DFT results

Hg2Cd2Se3Te in Pm, +1.5% biaxial strain in the (100) plane, other dimensions held
functional: PET-OMAD-S+D3(BJ) (machine-learned potential)
E_strained − E_unstrained: 4.488 meV atom⁻¹
half-trace of the in-plane stress tensor (compression negative): 1.615 GPa

Mg3RhGa2 in Immm, -2% uniaxial strain along [100]
functional: optB86b-vdW
N(E) within ~0.2 eV of E_F: 0.466 states/eV per atom